First-principles data

Within GW (G₀W₀@r2SCAN), chalcopyrite GeP2Zn is found to have a calculated minimum direct energy gap of 1.973 eV. In the lab, GeP2Zn (I-42d) shows a smallest direct gap of 2.34 eV (300 K, reflectance spectra).

hexagonal CdZn6Zr2 (P6/mmm, No. 191) was studied in DFT-r2SCAN, where its heat of formation equals -0.21 eV per atom.

cubic AgAuHfZn (F-43m, No. 216) was studied in DFT-HSE06, where its average volume per atom equals 17.6 Å³ per atom.

TiO2 (P-3m1) was studied in vdW-DF2, where its calculated E_g equals 2.27 eV. Experimentally, TiO2 (anatase, I41/amd) has a band gap of 3.2 eV.